The (H_i–V_Y) defect complex in cubic yttrium oxide (q = -2, point group C1) was studied in PBEsol at r2SCAN's lattice, where its H–O bond length at the defect equals 0.988 angstrom and its H···A distance (A = nearest acceptor faced by the defect H, here O) equals 2.252 angstrom. The (H_i–V_Ge) defect complex in α-quartz germanium dioxide (q = -1, point group C1) was studied in RPBE at r2SCAN's lattice, where its H-O bond distance at the defect in the 72-site cell with one k-point equals 1.025 angstrom, its H···O distance from the defect's H to the nearest acceptor it faces (72-site supercell, single k-point) equals 1.609 angstrom and its bond length r(O–O) in the defect center (72-site supercell, one k point) equals 1.483 angstrom. Within r2SCAN, the (H_i–V_Zr) defect complex in zircon-type ZrSiO4 (q = -3, point group C1) is found to have a H–O bond length at the defect of 0.975 angstrom, a H···A distance (A = nearest acceptor faced by the defect H, here O) of 2.151 angstrom and a net spin magnetic moment of 0 μB. Within HSE06 at r2SCAN's lattice, interstitial H in tetragonal SrTiO3 in I4/mcm (charge +1, C1 but nearly C2v symmetry) (remark: the perfect host has unstable modes in r2SCAN) is found to have a H–O bond length at the defect of 0.964 angstrom and a H···A distance (A = nearest acceptor faced by the defect H, here O) of 2.06 angstrom.